Calculated properties

LaRuSn3 (I4mm, No. 107) by r2SCAN => minimum ruthenium–tin bond distance d_min 2.51 Å, minimum lanthanum–tin bond distance d_min 3.44 Å
Cu2MnCl6 (P21/c) by r2SCAN+U => minimum copper–chlorine bond distance d_min 2.28 Å, minimum manganese–chlorine bond distance d_min 2.45 Å